OH-terminated SiO₂(101) (α-cristobalite, single silanols, 4.9 OH nm⁻²), etch step (*O)2SiF2 + H2(g) → (*O)SiHF2 + *OH (H2 breaking the Si-O back bond; once the site has reacted with 1 HF), computational cell spanning 1.63 nm² in the surface plane
functional: rev-vdW-DF2//r2SCAN+rVV10
remark: r2SCAN+rVV10 missed its lab check on barriers
activation barrier (from the adsorbed state): 2.27 eV
transition-state energy (relative to the separated reactants): 2.17 eV
reverse barrier: 1.28 eV

OH-terminated amorphous Al₂O₃ (7.2 OH nm⁻²), reaction O-[C4H12NSi]* + Mo(NMe2)4 → O-Mo(NMe2)3* + [C4H12NSi]NMe2 (Mo(NMe2)4 = tetrakis(dimethylamido)molybdenum) at a full inhibitor layer of bis(dimethylamino)dimethylsilane (bound by SiMe2(NMe2)2 + H* → SiC4H12N* + C2H7N; 1.8 per nm²), less one molecule per cell,, cell footprint 1.11 nm²
functional: optB88-vdW//r2SCAN+rVV10
remark: not checked against measurements; from a constrained structure, not a true saddle; its electronic state is in doubt; one patch of a glass that a learned potential made; the slab has a lower form; the true top may be higher
activation barrier (from the adsorbed state): 2.65 eV

Si0.5Ge0.5(100)-(2×1), with one H on each dimer atom, etch step (*Ge)2(*GeH)SiH + H2O(g) → (*Ge)(*GeH)SiH(OH) + *GeH (H2O breaking the Si-Ge back bond), at the Si that starts bonded to H at 1.49, Ge at 2.38, Ge at 2.39 and Ge at 2.45 Å, whose 2.39 Å bond breaks, 1.22 nm² cell
functional: rev-vdW-DF2//r2SCAN+rVV10
remark: r2SCAN+rVV10 missed its lab check on barriers; one random arrangement of the alloy
activation barrier (from the adsorbed state): 1.30 eV
transition-state energy (relative to the separated reactants): 1.09 eV
reverse barrier: 1.09 eV
overall barrier (largest rise from any state to a later one): 1.30 eV

(110)-oriented silicon in which every top surface atom carries one H atom, etch step (*Si)(*SiH)2SiH + H2O(g) → (*Si)(*SiH)SiH(OH) + *SiH2 (H2O breaking the Si-Si chain bond), computational cell spanning 1.25 nm² in the surface plane
functional: HSE06-D3(BJ)//r2SCAN+rVV10 with a ωB97M-V cluster correction
remark: r2SCAN+rVV10 missed its lab check on barriers
activation barrier (from the adsorbed state): 1.94 eV
transition-state energy (relative to the separated reactants): 1.81 eV
reverse barrier: 1.69 eV
overall barrier (largest rise from any state to a later one): 1.94 eV

TiN(100) (clean surface), reaction [C5H4N]* + Ru(tmm)(CO)3 → [C5H4N]Ru(tmm)(CO)2* + CO (Ru(tmm)(CO)3 = tricarbonyl(trimethylenemethane)ruthenium) at a full inhibitor layer of pyridine (bound by pyridine → C5H4N* + ½ H2; 4.5 per nm²), cell footprint 1.78 nm²
functional: rev-vdW-DF2//r2SCAN+rVV10
remark: not checked against measurements; from a constrained structure, not a true saddle; its electronic state is in doubt
activation barrier (from the adsorbed state): 6.85 eV

clean (010)-oriented α-MoO₃ slab, ligand transfer O* + Htfac → O-H* + tfac* (tfac = trifluoroacetylacetonate), which hands tfac to a top Mo atom (originally bonded to 6 O), simulation cell with a 1.29 nm² cross-section parallel to the surface
functional: HSE06-D3(BJ)//r2SCAN+rVV10
remark: not checked against measurements; a lower path may exist; the slab may be too thin
activation barrier (from the adsorbed state): 1.49 eV
transition-state energy (relative to the separated reactants): 1.09 eV
reverse barrier: 0.75 eV
overall barrier (largest rise from any state to a later one): 1.49 eV

AlN(0001) slab in which three of every four top aluminum atoms carry NH₂ and the fourth carries NH₃, reaction Ru(acac)2(CO)2 → Ru(acac)2(CO)* + CO (Ru(acac)2(CO)2 = bis(acetylacetonato)dicarbonylruthenium), cell footprint 1.00 nm²
functional: ωB97M-V//r2SCAN+rVV10
remark: r2SCAN+rVV10 missed its lab check on barriers; crowded by its periodic images; the polar slab has an unscreened field
activation barrier (from the adsorbed state): 1.65 eV

(0001) face of β-Si₃N₄ bearing 6.0 NH₂ and 6.0 NH per 100 Å², reaction N-H* + SiH2I2 → N-SiHI2* + H2 (first ligand exchange), calculated in a cell of 1.50 square nanometers
functional: HSE06-D3(BJ)//r2SCAN+rVV10 with a ωB97M-V cluster correction
remark: r2SCAN+rVV10 missed its lab check on barriers
activation barrier (from the adsorbed state): 1.65 eV
transition-state energy (relative to the separated reactants): 0.84 eV
reverse barrier (from the adsorbed products): 2.13 eV
overall barrier (largest rise from any state to a later one, desorption included): 1.65 eV